{"formula": "rhombohedral Zn₂ScGaO₅", "sg": "R3m, No. 160", "xc": "HSE06 hybrid DFT", "magnetic moment [Bohr magnetons per atom]": 0.00}
{"formula": "GaSi2P", "sg": "Pmm2", "xc": "r2SCAN meta-GGA", "magnetic moment [Bohr magnetons per atom]": 0.00}
{"formula": "MgCdSi2As4", "sg": "I-4", "xc": "r2SCAN+rVV10", "magnetic moment [Bohr magnetons per atom]": 0.00}
{"formula": "orthorhombic CaPdGe", "sg": "Pnma, No. 62", "xc": "r2SCAN meta-GGA", "magnetic moment [Bohr magnetons per atom]": 0.00}
{"formula": "hexagonal CsMo₃S₃", "sg": "P6₃/m, No. 176", "xc": "r2SCAN+rVV10", "magnetic moment [Bohr magnetons per atom]": 0.00}
{"formula": "triclinic NiCoF₆", "sg": "P1̄, No. 2", "xc": "r2SCAN+U", "magnetic moment [Bohr magnetons per atom]": 0.00}
{"formula": "K4HfTiO6", "sg": "Cm", "xc": "r2SCANh", "magnetic moment [Bohr magnetons per atom]": 0.00}
{"formula": "orthorhombic CaYPd", "sg": "Pnma, No. 62", "xc": "DFT (PBE)", "magnetic moment [Bohr magnetons per atom]": 0.00}
{"formula": "CsLuO2", "sg": "P63/mmc", "xc": "r2SCAN meta-GGA", "magnetic moment [Bohr magnetons per atom]": 0.00}
{"formula": "tetragonal Zr₂TcRhSb₂", "sg": "P4̄m2, No. 115", "xc": "r2SCAN meta-GGA", "magnetic moment [Bohr magnetons per atom]": 0.00}
{"formula": "hexagonal LiY₃SiSe₆S", "sg": "P6₃, No. 173", "xc": "r2SCAN meta-GGA", "magnetic moment [Bohr magnetons per atom]": 0.00}
{"formula": "tetragonal BaMg₂Ga₂N₄", "sg": "P4/m, No. 83", "xc": "r2SCAN meta-GGA", "magnetic moment [Bohr magnetons per atom]": 0.00}
{"formula": "LiSc3O4", "sg": "I4/mmm", "xc": "r2SCAN meta-GGA", "magnetic moment [Bohr magnetons per atom]": 0.00}
{"formula": "orthorhombic CaSc₂S₄", "sg": "Cmcm, No. 63", "xc": "r2SCAN+rVV10", "magnetic moment [Bohr magnetons per atom]": 0.00}
{"formula": "monoclinic BaTaVO₆", "sg": "Pc, No. 7", "xc": "r2SCAN meta-GGA", "magnetic moment [Bohr magnetons per atom]": 0.00}
{"formula": "orthorhombic YCuOS", "sg": "Cmme, No. 67", "xc": "r2SCAN+D4", "magnetic moment [Bohr magnetons per atom]": 0.00}